DFT results

Calculations on hexagonal Mo₃GaTe₃ in P6₃/m with r²SCAN+rVV10 yield a formation energy of -0.21 eV/atom.
With r²SCAN, we obtain for monoclinic NbHf₂C₂ in C2/c a formation energy of -0.80 eV/atom.